Computed values

interfacial W in coherently matched Rh(111)/Ru(0001), most stable site, one solute atom per 0.75 nm², matched at 1:1 surface cells, rotated by 0°, Ru strained by -0.6% and -0.6%; r2SCAN meta-GGA (remark: an idealized interface, with no sites tried inside the Ru); shortest W-Rh distance from the solute 2.65 Å; Bader charge of the W solute 1.16 e; Voronoi volume of the W solute 13.5 Å³